compound	theory	result
cubic Co2MnSi(110)/cubic Ba2MgWO6(110) stack	r2SCAN+rVV10	shortest distance across the interface 1.75 angstrom; interfacial dipole 1.74 eV
P6422 TaSi2(10-10) on P21/m Bi2In4S9(001)	r2SCAN+rVV10	shortest distance across the interface 2.46 angstrom; interfacial dipole -0.886 eV
tetragonal NbAs(001)/stannite-type Ag2ZnSnS4(001) stack	r2SCAN+rVV10	shortest distance across the interface 2.44 angstrom; interfacial dipole -0.111 eV
face-centered cubic Al(100)/cubic Ge(100) stack	r2SCAN+rVV10	shortest distance across the interface 2.62 angstrom; interfacial dipole -0.229 eV
CsCl-type PrMg(110)/orthorhombic Ca3GeO(121) stack	r2SCAN+rVV10	shortest distance across the interface 3.04 angstrom; interfacial dipole 1.64 eV
cubic ScSe(100)/orthorhombic Sr2PdO3(101) stack	r2SCAN+rVV10	shortest distance across the interface 1.88 angstrom; interfacial dipole 1.51 eV
orthorhombic Cu2GeTe3(101)/cubic ZnS(111)A stack	r2SCAN+rVV10	shortest distance across the interface 2.20 angstrom; interfacial dipole -0.695 eV
orthorhombic VB(010)/tetragonal GeO2(110) stack	r2SCAN+rVV10	shortest distance across the interface 1.99 angstrom; interfacial dipole -1.88 eV
hexagonal Cd(10-10)/hexagonal CaTa4O11(10-12) stack	r2SCAN+rVV10	shortest distance across the interface 2.23 angstrom
P6/mmm LaGa2(0001) on R-3 ZnGeO3(0001)	r2SCAN+rVV10	shortest distance across the interface 2.63 angstrom; interfacial dipole 0.360 eV
C2/m TaSb2(20-1) on P4/nmm PbClF(001)	r2SCAN+rVV10	shortest distance across the interface 3.38 angstrom; interfacial dipole -0.0191 eV
orthorhombic NiGe(001)/hexagonal AlN(11-20) stack	r2SCAN+rVV10	shortest distance across the interface 1.94 angstrom; interfacial dipole 0.601 eV
tetragonal MnPd(110)/WC-type ZrTe(10-11) stack	r2SCAN+rVV10	shortest distance across the interface 2.60 angstrom
tetragonal Hf2Si(101)/cubic ZnSe(110) stack	r2SCAN+rVV10	shortest distance across the interface 2.44 angstrom; interfacial dipole -1.36 eV
rutile-type IrO2(100)/cubic AlAs(110) stack	r2SCAN+rVV10	shortest distance across the interface 1.74 angstrom; interfacial dipole 1.19 eV
fcc Cu(111)/cubic GaP(111)B stack	r2SCAN+rVV10	shortest distance across the interface 2.29 angstrom; interfacial dipole -0.781 eV
bct In(001)/cubic ScPtSb(110) stack	r2SCAN+rVV10	shortest distance across the interface 2.77 angstrom; interfacial dipole 0.0792 eV
cubic ScAs(100)/monoclinic SrGa4O7(110) stack	r2SCAN+rVV10	shortest distance across the interface 1.98 angstrom; interfacial dipole 0.924 eV
hexagonal Zr(0001)/hexagonal WS2(0001) stack, coincidence cell 2	r2SCAN+rVV10	shortest distance across the interface 2.58 angstrom; interfacial dipole -0.133 eV
3C-Ag(111)/B2 TlCl(110) stack	r2SCAN+rVV10	shortest distance across the interface 2.70 angstrom; interfacial dipole 0.485 eV
orthorhombic Ru2Si(010)/B3 AlSb(110) stack	r2SCAN+rVV10	shortest distance across the interface 2.44 angstrom; interfacial dipole 0.519 eV
tetragonal NbPd3(112)/orthorhombic AlInN2(010) [wurtzite (10-10)] stack	r2SCAN+rVV10	shortest distance across the interface 1.98 angstrom; interfacial dipole 1.07 eV
Cu3Au-type NbIr3(100)/hexagonal InN(10-10) stack	r2SCAN+rVV10	shortest distance across the interface 1.98 angstrom; interfacial dipole 0.549 eV
face-centered cubic Al(100)/tetragonal BiOI(001) stack	r2SCAN+rVV10	shortest distance across the interface 3.52 angstrom; interfacial dipole -0.239 eV